DFT results

Formula  Case  Functional  Remark  Result
freestanding (001)-oriented tetragonal ZrO2 (P42/nmc) thin film with a thickness of 6 cation layers  indexed with a = 3.6 Å, b = 3.6 Å, c = 5.2 Å, O adatoms in a peroxo configuration, 2 per 26 Å² cell on each face  HSE06 on r2SCAN+rVV10 geometries  not checked against measurements; the k-mesh can miss a band edge  ionisation potential averaged over the two faces 7.55 eV; E_vac − E_CBM averaged over both faces 3.32 eV; theoretical E_gap (counting any surface states) 4.2 eV
substrate-free Hf0.5Zr0.5O2 film with a thickness of 3 cation layers, cut parallel to the (111) plane of the polar Pca21 crystal  c-axis polarization, plane-by-plane Hf/Zr alternation, 1×2 surface supercell, 1 extra O²⁻ on the positive surface and as many missing from the negative surface per 91 Å²  r2SCAN+rVV10  the same calculation in HSE06 missed its lab check; the k-mesh can miss a band edge  ionization energy (IE) from the bulk VBM at the face with positive polarization charge 7.32 eV; depth of the bulk valence band maximum below the vacuum level of the negative polar face 7.16 eV
freestanding (101)-oriented tetragonal HfO2 (P42/nmc) thin film with a thickness of 5 cation layers  3.6 x 3.6 x 5.2 Å reference cell for hkl, uncovered surfaces  one-shot HSE06 on r2SCAN+rVV10 orbitals and geometries  this method missed its lab check; it may have no barrier to the lower form; only metastable; the k-mesh can miss a band edge  bulk-referenced ionization potential (average of the two surfaces) 8.38 eV